Task: estimate the r²SCAN+rVV10 result for the reaction RuO4 → RuO2* + O* + O* (in which further bonds part too) on pristine (100) surface of TiN (1.16 nm² periodic slab model) (remark: not checked against measurements; a structure isn't fully relaxed; other bonds change too).
Answer: energy of the adsorbed products relative to the separated reactants -7.85 eV

Task: estimate the LC-ωPBE-D3(BJ)/SMD//B3LYP-D4 with no outer waters and a literature proton hydration energy result for the aqueous equilibrium C4H7NO4 ⇌ C4H6NO4⁻ + H⁺ (ligand, in any protonation state: iminodiacetate) (remark: the same calculation in ωB97M-V/SMD missed its lab check; the method's mean absolute error on like measurements is 3.8 log units).
Answer: pKa value at 25 °C 4.5